DFT results

| compound | system | functional | remark | result |
|---|---|---|---|---|
| reaction Ir(EtCp)(cod)* → Ir(cyclo[CH2CH2CHCHCH2CHCHCH])(EtCp)* + H* on Ir(100) | cod: 1,5-cyclooctadiene | optB88-vdW//rev-vdW-DF2 | this method puts whole depositions too far uphill; an adsorbate's ring lies on the surface, and has nearly left its metal | energy of reaction with all species adsorbed separately -2.88 eV |
| CH<sub>2</sub>NH<sub>2</sub>_ads → CHNH<sub>2</sub>_ads + H_ads on aluminum-terminated Ni<sub>2</sub>Al<sub>3</sub>(10-11) | - | r²SCAN+rVV10//rev-vdW-DF2 | not checked against measurements | energy of reaction with all species adsorbed separately 0.47 eV |
| cyclo[CH(SiH<sub>2</sub>)CHCHCHCH]* + * → cyclo[CH(SiH)CHCHCHCH]* + H* on Ti<sub>5</sub>Si<sub>3</sub>(0001) (Si/Ti-terminated) | - | optB88-vdW//rev-vdW-DF2 | not checked against measurements; the program warned about an electronic state | energy of reaction with all species adsorbed separately -0.60 eV |
| α-cristobalite SiO<sub>2</sub>(101) slab with 4.9 single Si–OH groups per square nanometer of surface | reaction O-GaMe2* + AcOH → O-GaMe(OAc)* + CH4 (co-reactant's ligand exchange; following O-H* + GaMe3 → O-GaMe2* + CH4; the grafted Ga is bonded to one O and one OH of the surface), 1.63 nm² cell | r²SCAN+rVV10 | not checked against measurements | E<sub>rxn</sub> (non-interacting reactants to non-interacting products) -1.37 eV; reaction energy from separated reactants to separated products at the most favorable site found -1.59 eV; ΔE (separated reactants → adsorbed products, before desorption) -1.16 eV |